RbKZnTe (space group F4̄3m) by GGA-PBEsol -> hole effective mass (harmonic mean over directions) 0.505 mₑ, G_VRH 9.09 GPa, VRH-averaged elastic modulus E 22.97 GPa, C11 23.54 GPa, C12 12.54 GPa